First-principles data

Formula	Space group	System	Theory	Remark	Result
NbMoPt4Si6	Pm	-	SCAN	-	density of states within about 0.4 eV of the Fermi level 0.206 states/eV per atom
tetragonal γ-lithium aluminium oxide	-	neutral vacant Li site, 32-atom cell	HSE03	-	computed widest gap near the Fermi level 5.766 eV; computed gap between filled and empty levels 0.033 eV; net spin moment of the cell 1 μB; largest spin moment on one atom 0.234 μB
ScSbSe2Te	R3m, #160	sheet, 1 layer	HSEsol	-	computed smallest direct gap 1.771 eV
Ca2CuO2Br2	-	neutral vacant Ca site in a sheet, 28-atom cell	GGA-PBEsol	doubtful	density of states within about 0.4 eV of the Fermi level 0.294 states/eV per atom
W3Mo3B2P2	Amm2, #38	-	GGA-PBEsol	-	volume 12.6 Å³/atom
BaSrHf2O6	Cmmm, #65	-	GGA-PBE	-	transverse speed of sound in a polycrystal 3.497 km/s; elastic Debye temperature 473.2 K
TaWO4	Cmmm, #65	Br substitutional on O (next to 2 Ta and 1 W), 3.12% Br	r2SCAN meta-GGA	-	lattice constant a 7.142 Å; lattice constant b 7.027 Å; lattice constant c 2.791 Å; mean distance from the doped site to its 3 nearest neighbours 2.369 Å; change in volume per atom 2.669 %
VMoN2(10-10)	P-3m1, #164	9.6 Å film	DFT-LDA	-	density of states within about 0.2 eV of the Fermi level 0.505 states/eV per atom